DFT results

Q: What does r2SCAN give for Ta11Ru6Hg2(001) surface in #139 (remark: on (001), next to Ru)?
A: The ΔE‡_diss(O2*, r²SCAN) is 0.35 eV and the r2SCAN dissociative adsorption energy of O2 (adjacent fragments) is -1.99 eV.